Simulation summary

LDA run on CuIrO4 in Cmmm, #65 finished: net spin moment = 0.1 μB per atom